{"formula": "GdFeNi4Si3", "sg": "P4/mmm", "xc": "r2SCAN", "net magnetic moment μ [μB/atom]": 1.24}
{"formula": "RbAgHg2I6", "sg": "P1", "xc": "r2SCAN+rVV10", "net magnetic moment μ [μB/atom]": 0.00}
{"formula": "TiPtSi", "sg": "Pnma", "xc": "PBE", "net magnetic moment μ [μB/atom]": 0.00}
{"formula": "NiMn2O4", "sg": "Imma", "xc": "r2SCAN+rVV10", "net magnetic moment μ [μB/atom]": 0.86, "observed": "NiMn2O4 (phase not stated): saturation moment per atom 0.25 μB (4.2 K, cation distribution parameter y = 0.93)"}
{"formula": "CoTeSe", "sg": "Pmn21", "xc": "r2SCAN", "net magnetic moment μ [μB/atom]": 0.33}
{"formula": "MoBr3", "sg": "Pmmn", "xc": "r2SCAN+rVV10", "net magnetic moment μ [μB/atom]": 0.50}
{"formula": "AcCuS2", "sg": "Pnma", "xc": "r2SCAN", "net magnetic moment μ [μB/atom]": 0.00}
{"formula": "CoPO4", "sg": "I-4", "xc": "r2SCAN+U", "net magnetic moment μ [μB/atom]": 0.00}
{"formula": "NaSbSe2", "sg": "R-3m", "xc": "r2SCAN", "net magnetic moment μ [μB/atom]": 0.00}
{"formula": "Hg3Re2O8", "sg": "P-1", "xc": "r2SCAN+rVV10", "net magnetic moment μ [μB/atom]": 0.00}
{"formula": "CuMn2SbO6", "sg": "R3", "xc": "r2SCAN", "net magnetic moment μ [μB/atom]": 0.80}
{"formula": "La4Fe3O12", "sg": "R-3", "xc": "r2SCAN+U", "remark": "the magnetic order is undecided", "net magnetic moment μ [μB/atom]": 0.63}